## silver selenate (Ag2SeO4) [Fddd, no. 70], (0 0 1)-oriented surface, 12.5-Å-thick slab
PBEsol results
valence band maximum below the vacuum level: 6.30 eV

## CdFrP(1 0 0) surface [P4/nmm, no. 129], 20.2-Å-thick slab
r2SCAN results
valence band maximum below the vacuum level: 2.94 eV

## AlIn4P2As3(0 1 0) surface [Cm, no. 8], 6.3-Å-thick slab
HISS results
valence band maximum below the vacuum level: 5.81 eV

## Fr5HF4(0 0 1) surface [I4/m, no. 87], 6.1-Å-thick slab
r2SCAN results
valence band maximum below the vacuum level: 3.33 eV